Calculated properties

At the r²SCAN's bands with HSE06's correction to the gap (without spin-orbit coupling) level, the cesium scandium selenide CsScSe$_2$ (space group R$\bar{3}$m, rhombohedral) (temperature: 600, doping: 21) shows a theoretical E$_{CBM}$ − E$_{VBM}$ of the bands used (negative for an overlap) of 2.21 eV.